Computed values

Calculations on AbC/BcA-stacked SnSSe over ZrSe2 (S, Sn and Se planes from the bottom up) (stacking sequence read from the bottom up, capital letters denote anions, lattice-matched by strain) with HSE06 on r2SCAN+rVV10 geometries (remark: not checked against measurements) yield a valence band maximum relative to the vacuum above (at Γ) of -5.864 eV, a share of the valence band maximum on layer 1 from the bottom of 100 %, a share of the valence band maximum on layer 2 from the bottom of 0.00 %, a conduction band minimum relative to the vacuum above (at M) of -4.984 eV, a share of the conduction band minimum on layer 1 from the bottom of 24 % and a share of the conduction band minimum on layer 2 from the bottom of 76 %.
With ωB97X-D3(BJ), we obtain for the ligand-exchange pathway from PtH(CH3)(CO)2 + BH3 to PtH2(CO)2 + BH2CH3 in the gas phase a Pt-C distance (reacting bond in the first reactant) of 2.09 Å, a Pt-C Mayer bond order (reacting bond in the first reactant) of 0.86, a Hirshfeld charge on the Pt in the first reactant of 0.19 e, a B-H distance (reacting bond in the second reactant) of 1.20 Å, a B-H Mayer bond order (reacting bond in the second reactant) of 0.98 and a Hirshfeld charge on the B in the second reactant of 0.18 e.
With HSE06 hybrid DFT, we obtain for the oxygen–platinum complex (O_i–Pt_Si) in Si (silicon) (minimum-energy configuration at every charge state) a change in formation energy at a hydrostatic volume change of -1.5% (charge 0) of 89 meV, a change in formation energy at a hydrostatic volume change of +1.5% (charge 0) of -87 meV, a change in formation energy at -2% biaxial strain in the (001) plane in the most favourable orientation (charge 0) of -162 meV, a change in formation energy at +2% biaxial strain in the (001) plane in the most favourable orientation (charge 0) of -294 meV, a change in formation energy at -1% strain under uniaxial stress along [110] in the most favourable orientation (charge 0) of -89 meV and a change in formation energy at +1% strain under uniaxial stress along [110] in the most favourable orientation (charge 0) of -165 meV.
Calculations on Sr-substituted polar orthorhombic ZrO2 with Sr on 6.25% of cation sites and 3.12% of the O sites vacant to compensate it (epitaxially strained to the (001) plane of the polar phase at +2% biaxial strain, in its own lowest-energy orientation, single Zr30Sr2O62 SQS) with DFT-LDA (remark: not checked against measurements) yield an energy relative to the polar Pca21 film of -17.3 meV per formula unit.
With PBE0-D3(BJ)//ωB97X-D3(BJ), we obtain for the reactant complex of the gas-phase ligand exchange Sc(acac)3 + AlH3 → ScH(acac)2 + AlH2(acac) (singlet; acac: acetylacetonate) (remark: not checked against measurements) an enthalpy at 298 K relative to the separated reactants of -102.3 kJ/mol.
With HSE06 (partly with r2SCAN force constants) + T-matrix and Boltzmann transport, we obtain for scandium substituting for zinc (Sc_Zn) in rhombohedral ZnInGaO4 (indium gallium zinc oxide) in R3m, #160 (modeled as ordered, q = +1 defects at 1E20/cm³, no phonon scattering by electrons or holes) (remark: the same calculation in r2SCAN missed its lab check on dopants that give free carriers; the defect's scattering is probably a little low; the real, disordered material conducts heat much less well) a lattice thermal conductivity at 300 K (along c) of 17.3 W/(m K).
Calculations on polar orthorhombic (Pca21) ZrO2 with Y on 6.25% of the cation sites and Nb on 6.25% of the cation sites ((001) film at +2% biaxial strain, one quasi-random Zr28Y2Nb2O64 cell, uniform polarization reversal with the polar and spacer layers swapping roles) with r2SCAN+rVV10 yield a mean travel of the anions relative to the cations of 0.511 Å and an effective charge of an anion over its travel of -1.89 e.
Calculations on a C atom (bonded to H, 2 C and Zr; one of 5 alike) of intact adsorbed ZrCp(NMe2)3 on amorphous Al2O3 with a surface OH density of 7.2 nm⁻² (at a coverage of 0.45/nm²) with r2SCAN+rVV10 (remark: one small patch, and a learned potential made the glass; the surface is metastable, as it has a lower form; at best metastable, as a reacted form is lower; a bond of the surface opens) yield a bond length C-H of 1.08 Å, a bond length C-C of 1.41 Å, a bond length C-Zr of 2.52 Å and a height above the adsorbate-free surface's top heavy atom of 3.0 Å.
Calculations on the substitution of H2O in [Ba(H2O)9]²⁺ by Br⁻ to give [BaBr(H2O)8]⁺ in water with PBE0-D3(BJ)/SMD//B3LYP-D4 with 12 explicit outer waters (remark: the same calculation in ωB97M-V/SMD missed its lab check; the method's mean absolute error on like measurements is 3.3 log units) yield a log10 of the binding constant at 25 °C of 0.3.
With HSE06 hybrid DFT, we obtain for the yttrium–nitrogen complex (Y_Hf–N_O) in monoclinic hafnia (charge +3, spin 1/2, on the O site with 3 Hf at a mean 2.08 Å, about C1 symmetry, nucleus: Hf with 7 O at 2.02 to 2.26 Å and 1 N at 2.58 Å, 2.58 Å from the atom with the most spin) (remark: the isotropic part lacks core polarization) a principal ¹⁷⁷Hf hyperfine value (smallest in size) of 14.3 MHz, a principal ¹⁷⁷Hf hyperfine value (middle in size) of 15.3 MHz and a principal ¹⁷⁷Hf hyperfine value (largest in size) of 18.1 MHz.
With r2SCAN meta-GGA, we obtain for Be on B's site next to a vacancy of B in BN in F-43m (in the lowest form on its migration path) (remark: the pair may not be bound; not checked against measurements) a lowest principal value of the elastic dipole (positive if it expands the crystal) (charge -4, Fermi level at the valence band top) of 17.6 eV, a middle principal value of the elastic dipole (positive if it expands the crystal) (charge -4, Fermi level at the valence band top) of 18.1 eV and a highest principal value of the elastic dipole (positive if it expands the crystal) (charge -4, Fermi level at the valence band top) of 18.3 eV.
With PBEsol ΔSCF on r2SCAN+rVV10 geometries, we obtain for a C atom (bonded to 2 H, N and C; one of 2 alike) of intact adsorbed HNEt2 on bare Rh(111) slab (at a coverage of 1.01/nm²) (remark: not checked against measurements) a core-level C 1s binding-energy shift (relative to C bonded to 2 H, N and C in gaseous HNEt2, after adding the adsorbate-free surface's work function) of -0.55 eV.
With LAK on r2SCAN geometries, we obtain for an O atom (bonded to 1 In, 2 Ga and 1 Zn; 3.58 Å from the defect) at an O vacancy (charge +2; the missing O was bonded to 2 In and 1 Ga; nearest metals In at 2.3 Å, Ga at 2.7 Å, In at 2.8 Å, Ga at 3.1 Å and Ga at 3.3 Å) in amorphous In-Ga-Zn-O (In:Ga:Zn = 1:4:1) (remark: such values missed their lab check; a learned potential made the glass) a quadrupole coupling C_Q of ¹⁷O of -4.24 MHz.
With r2SCAN meta-GGA, we obtain for O on N's site next to interstitial H in beta-Si3N4 in P63/m (on the N site with 3 Si neighbours at a mean 1.73 Å, net spin 1 μB at charge -1 and 0 μB at charge -2, in a metastable form at charge -2) (remark: one charge is never the lowest (negative U); the pair isn't bound at some charges; such barriers missed their lab check, and real ones can be far lower) a classical capture barrier from the configuration-coordinate curves (electron capture at charge -1) of 0.38 eV.
Calculations on interstitial Ga in zinc-blende InP in F-43m (in the lowest form on its migration path) with HSE06 hybrid DFT (remark: the same calculation in r2SCAN missed its lab check) yield an isotropic principal value of the elastic dipole (positive if it expands the crystal) (charge +1, Fermi level at the valence band top) of 9.4 eV.
With RPBE//rev-vdW-DF2, we obtain for dissociation of adsorbed HF into adsorbed F and H on Si-terminated TaSi2(10-12) precovered with 19.6 F per nm² (simulation cell of 1.53 nm² in the surface plane) (remark: the surface itself rearranges; the layer rearranges into a lower form than its reference; the layer has a lower arrangement that the search missed; counts from the reactant's rearranged layer; the top may be too high, as its layer is in a higher form than the reactant's; may include a further rebuilding of the surface; a lower path, on which other bonds change too, may exist) an activation barrier from the adsorbed reactant of 2.32 eV.